substitutional nitrogen impurity (N_O) in amorphous InGaZnO4, at an O site originally bonded to Ga at 1.85 Å, Ga at 1.86 Å, Zn at 2.11 Å / r²SCAN (remark: a learned potential made the glass; not checked against measurements, and a related check on crystals missed; one site in one model) / reaction energy E_r for occupying the vacant O site from ½N2 (charge state going from 0 to -1, electron chemical potential at the CBM, negative if downhill) 0.45 eV / reaction energy E_r for occupying the vacant O site from ½N2 (charge state going from +2 to -1, electron chemical potential at the CBM, negative if downhill) 0.66 eV